Computed values

1. Ru$_3$Co$_3$Y$_2$B$_4$ (P6/mmm, No. 191): DFT-r2SCAN net magnetic moment μ 0.00 μB per atom
2. Sr3Bi2Al2O3 (R32): DFT-r2SCAN calculated band gap 1.83 eV
3. YbLaAsTe (P4/mmm, No. 123), face: (0 0 1): r2SCAN+rVV10 average surface energy γ$_{avg}$ of the Wulff particle 0.63 J/m2, area fraction of the dominant facet family in the Wulff shape 62 %, flatness of the Wulff polyhedron 1.23, particle elongation (Gibbs–Wulff construction) 1, equilibrium morphology sphericity 0.80, energy of formation of a 5 nm nanocrystal -1.612 eV/atom
4. WCuRbTe$_4$ (I-4, No. 82): r2SCAN+rVV10 volume per atom 33.1 Å3/atom
5. Ga$_{16}$PtCa$_7$Se$_{16}$S$_{16}$ (P2, No. 3): r2SCANh crystallographic density D$_x$ 4.19 g cm⁻³, E$_{compound}$ − E$_{competing}$ phases 43 meV/atom
6. CuW2N3 (P-6m2): DFT-r2SCAN net magnetic moment μ 0.00 μB per atom
7. Ga$_2$Fe$_5$Sb$_2$ (P4$_2$/m, No. 84): r2SCAN, with faces that a learned potential relaxed and DFT didn't E$_{form}$ of a 5 nm particle from MLFF-relaxed slabs not re-relaxed in DFT 0.276 eV/atom
8. OsC$_3$O$_3$Cl$_2$ (P3$_1$, No. 144): r2SCAN+rVV10 energy gain upon hole self-trapping 0.12 eV, hole polaron level above the VBM 0.40 eV